Calculated properties

| formula | system | method | remark | result |
|---|---|---|---|---|
| sublimation Ga2(hmds)2(Me)2(NH2)2(s) → Ga2(hmds)2(Me)2(NH2)2(g) | molecular crystal, space group P21/c, Z = 2 in the primitive cell | PBE0-D4//rev-vdW-DF2 | the same calculation in rev-vdW-DF2 missed its lab check on differences between like compounds | vibrationless sublimation energy Δ_subE at 0 K 141.1 kJ mol⁻¹; sublimation enthalpy at 298 K, estimated as the static lattice energy magnitude minus 2RT 136.2 kJ mol⁻¹; van der Waals (D4) contribution to the static-lattice sublimation energy 158.1 kJ mol⁻¹ |
| solid Ta(acac)(OMe)4 | Pbca molecular crystal, 8 f.u. per primitive cell | PBE0-D4//rev-vdW-DF2 | the same calculation in rev-vdW-DF2 missed its lab check on differences between like compounds | vibrationless sublimation energy Δ_subE at 0 K 108.8 kJ mol⁻¹; sublimation enthalpy at 298 K, estimated as the static lattice energy magnitude minus 2RT 103.9 kJ mol⁻¹; van der Waals (D4) contribution to the static-lattice sublimation energy 104.4 kJ mol⁻¹ |
| the sublimation Sn3(Me)6S3(s) → Sn3(Me)6S3(g) | molecular crystal, space group P21/c, 8 formula units per primitive cell | PBE0-D4//rev-vdW-DF2 | the same calculation in rev-vdW-DF2 missed its lab check on differences between like compounds | vibrationless sublimation energy Δ_subE at 0 K 120.0 kJ mol⁻¹; sublimation enthalpy at 298 K, estimated as the static lattice energy magnitude minus 2RT 115.1 kJ mol⁻¹; van der Waals (D4) contribution to the static-lattice sublimation energy 123.6 kJ mol⁻¹ |
| the sublimation 1/2 Zn2(C7H12NS2)4(s) → ZnC14H24N2S4(g) (C7H12NS2 has SMILES CC1CCN(C(=S)[S-])CC1) | molecular crystal, space group P-1, 1 formula unit per primitive cell | PBE0-D4//rev-vdW-DF2 | the same calculation in rev-vdW-DF2 missed its lab check on differences between like compounds | vibrationless sublimation energy Δ_subE at 0 K 164.0 kJ mol⁻¹; sublimation enthalpy at 298 K, estimated as the static lattice energy magnitude minus 2RT 159.0 kJ mol⁻¹ |